Simulation summary

a single Cu adatom on Cu(111) with Mg in a quarter of its top layer by transition-state theory on RPBE with r2SCAN+rVV10's prefactor (remark: not checked against measurements; the added element's arrangement is assumed; the prefactor is assumed, and may be tenfold off) → site-exchange rate per path with a top-layer atom, 25 °C 75 s⁻¹, site-exchange rate per path with a top-layer atom, 100 °C 12000 s⁻¹, site-exchange rate per path with a top-layer atom, 250 °C 3.6e+06 s⁻¹, site-exchange rate per path with a top-layer atom, 400 °C 8.6e+07 s⁻¹
lone copper adatom on a pseudomorphic Au monolayer film on W(110) by transition-state theory on RPBE with r2SCAN+rVV10's prefactor (remark: not checked against measurements; the added element's arrangement is assumed; the prefactor is assumed, and may be tenfold off) → site-exchange rate per path with a top-layer atom, 25 °C 390000 s⁻¹, site-exchange rate per path with a top-layer atom, 100 °C 8.7e+06 s⁻¹, site-exchange rate per path with a top-layer atom, 250 °C 3.1e+08 s⁻¹, site-exchange rate per path with a top-layer atom, 400 °C 2.2e+09 s⁻¹
single W adatom on Mo(110) with Si in a quarter of its top layer by transition-state theory on r2SCAN+rVV10 (remark: not checked against measurements; the added element's arrangement is assumed; the prefactor is assumed, and may be tenfold off) → site-exchange rate per path with a top-layer atom, 25 °C 0.33 s⁻¹, site-exchange rate per path with a top-layer atom, 100 °C 130 s⁻¹, site-exchange rate per path with a top-layer atom, 250 °C 130000 s⁻¹, site-exchange rate per path with a top-layer atom, 400 °C 5.6e+06 s⁻¹